When Si–Si bond rupture in aqueous medium with NH₂O⁻ as the etching species (silicon represented by the cluster SiHF₂–SiH₃) (3 additional explicit water molecules, 1 M etchant, associative mechanism) is calculated with ωB97M-V/SMD//B3LYP-D4 (remark: this method missed its lab check), the electronic energy of intermediate 1 (adduct) referenced to the infinitely separated reactants is -125.5 kJ/mol, the electronic energy of the second transition state (formation of the Si–O bond) with respect to the isolated reactants is -81.0 kJ/mol, the relative electronic energy of the second intermediate (adduct, separated reactants set to zero) is -85.7 kJ/mol, the electronic energy of the third saddle point (H transfer) relative to the separated-reactant limit is -79.2 kJ/mol, the ΔE(IM3, adduct) relative to separated reactants is -108.5 kJ/mol and the electronic energy of the fourth transition state relative to the separated reactants (Si-Si breaks) is -95.6 kJ/mol. We ran ωB97M-V/SMD//B3LYP-D4 on HF₂⁻-induced splitting of Ge(OH)F₂-OGe(OH)₃ (GeO₂ model cluster) at its Ge–O bond under aqueous conditions (3 additional explicit water molecules, 1 M etchant, associative mechanism) (remark: this method missed its lab check) and found that its electronic energy of intermediate 1 (adduct) referenced to the infinitely separated reactants is -91.1 kJ/mol, its ΔEel of the second saddle point vs. separated reactants, Ge-F forms and H transfer is -82.1 kJ/mol, its relative electronic energy of the second intermediate (adduct, separated reactants set to zero) is -116.5 kJ/mol, its electronic energy change from the separated reactants to transition state 3 (Ge-O bond dissociation) is -96.1 kJ/mol and its ΔE(IM3, adduct) relative to separated reactants is -117.6 kJ/mol.